Computed values

Within DFT-LDA, VSe2 in P-3m1 (remark: not the ground state) is found to have an electronic density of states near the Fermi level (within about 0.2 eV) of 0.786 states/eV per atom and a max. atomic spin moment m$_s$ of 0.000 μ_B.